According to r²SCAN+rVV10, the reaction Sr-O + H2 → Sr-H + H-O of one molecule with one Sr-O bond in amorphous SrTiO3 (at one 2.54 Å bond picked for a low transition state, with the attacked Sr bonded to 7 O, and the leaving O to 1 Ti and 3 Sr at angles of 100°, 104° and 146° to the bond, with the molecule beside it, before it reacts) (remark: a learned potential made the glass; other bonds change too) has an attacked-Sr Bader charge of 1.62 e, a QTAIM charge of the leaving O atom of -1.25 e, a Bader charge on the attacking H atom of the molecule of -0.09 e and a Bader charge on the transferred H atom of 0.06 e.